Calculated properties

LaIn₂PuTe₄ (P2/m, monoclinic) by HSE06 -> theoretical bandgap 0.60 eV
Sr4Se3S (P4/mmm) by r²SCAN+rVV10 -> theoretical bandgap 2.61 eV
Na₃TmI₆ (C2, monoclinic) by HSE06 (remark: 4f levels left out) -> theoretical bandgap 4.44 eV
Ca₅Sn₂As₆ (Pbam, orthorhombic) by HSE06 -> theoretical bandgap 0.80 eV
PtPb3Bi (P42/mnm) by r²SCAN+rVV10 -> theoretical bandgap 0.00 eV
Pb₂CdNpO₆ (P2₁/c, monoclinic) by HSE06 -> theoretical bandgap 3.31 eV
CaCu₂Sn (P6₃/mmc, hexagonal) by HSE06 -> theoretical bandgap 0.00 eV
Zn2GeSiN4 (I-4) by HSE06 -> theoretical bandgap 4.01 eV
Mg₆InBi₅ (P-1, triclinic) by HSE06 -> theoretical bandgap 0.00 eV
Lu(HSeO₃)(SeO₃)·2H₂O (P2₁2₁2₁, orthorhombic) by HSE06 -> theoretical bandgap 6.13 eV
MgCoMn3O8 (R-3m) by HSE06 -> theoretical bandgap 2.60 eV
TiNiRhAl (F-43m, cubic) by r2SCAN -> theoretical bandgap 0.10 eV
CoNi₂PdN (P4/mmm, tetragonal) by r2SCAN -> theoretical bandgap 0.00 eV
Ag₅In₃ (C2/c, monoclinic) by r2SCAN -> theoretical bandgap 0.00 eV
CaVCl₄ (C2/m, monoclinic) by HSE06 -> theoretical bandgap 4.10 eV
trigonal potassium hexafluorogermanate by HSE06 -> theoretical bandgap 8.74 eV